{"compound": "LaNiN3", "space_group": "C2/m", "method": "r2SCAN meta-GGA", "mass per unit volume [g/cm³]": 4.97, "E_compound − E_competing phases [meV atom⁻¹]": 45, "energy of cohesion [eV per atom]": 5.17}
{"compound": "Hf3Mo2Si4", "space_group": "P212121", "method": "r2SCAN meta-GGA", "mass per unit volume [g/cm³]": 9.65, "E_compound − E_competing phases [meV atom⁻¹]": 25, "energy of cohesion [eV per atom]": 6.18, "Fermi-level density of states [per eV per atom]": 0.44}
{"compound": "Cd4PtO6", "space_group": "R-3c, no. 167", "method": "r2SCAN meta-GGA", "mass per unit volume [g/cm³]": 8.39, "E_compound − E_competing phases [meV atom⁻¹]": 133, "energy of cohesion [eV per atom]": 3.45}
{"compound": "TaW3", "space_group": "C2/m", "method": "DFT (PBEsol)", "mass per unit volume [g/cm³]": 18.90, "E_compound − E_competing phases [meV atom⁻¹]": 1, "Fermi-level density of states [per eV per atom]": 0.36}